Simulation summary

With GGA-PBE, we obtain for KAgBr2 (P-3m1, No. 164) a lowest zone-center optical phonon frequency (negative if imaginary) of 46.47 cm-1.
With AM05, we obtain for ordered Na0.6Li0.4Cl (C2/m, No. 12) a lowest zone-center optical phonon frequency (negative if imaginary) of 53.04 cm-1.
With rigid-ion Morse (force field), we obtain for Co2ZrTiO6 (R3, No. 146) a lowest zone-center optical phonon frequency (negative if imaginary) of 141.8 cm-1.
Calculations on hcp Ru (P6_3/mmc, No. 194) (+1.5% biaxial strain in the (0001) plane) with PET-MAD-S 1.6 (machine-learned potential) yield a lowest zone-center optical phonon frequency (negative if imaginary) of 187.5 cm-1.
Calculations on BaSbCl (Cc) (+1.5% uniaxial strain along [010], other dimensions held) with SevenNet-0+D3(BJ) (machine-learned potential) (remark: doubtful: it relaxed to a cell whose proportions differ from the given one's by over 8%) yield a lowest zone-center optical phonon frequency (negative if imaginary) of 32.13 cm-1.
With PET-OMAD-S (machine-learned potential), we obtain for YAlN2 (P3m1, No. 156) (on the lattice of InAlN2) a lowest zone-center optical phonon frequency (negative if imaginary) of 132.7 cm-1.
With r²SCAN, we obtain for Ga5AlP5Sb (P3m1, No. 156) a lowest zone-center optical phonon frequency (negative if imaginary) of 38.80 cm-1.
With GGA-PBEsol, we obtain for K3Ta2NbS9 (P4/mmm) a lowest zone-center optical phonon frequency (negative if imaginary) of 14.66 cm-1.